DFT results

| formula | case | functional | remark | segregation energy from a substitutional site in bulk NiAl (negative if bound) [eV] |
|---|---|---|---|---|
| Si substituting for Al at the Σ3 (111)[1-10] symmetric tilt grain boundary in CsCl-type NiAl | substituting on the most compressed Al site, one solute atom per 0.57 nm² | r2SCAN meta-GGA | not checked against measurements | -0.17 |